Computed values

r2SCAN meta-GGA predicts that the substitutional S-S pair on Cu sites in Cu (copper) (Fm-3m) (108 atoms in the defect-free supercell) (remark: the two sharing one site, which wasn't tried, may be lower) has a S–S distance in the lowest-energy configuration found of 3.12 Å.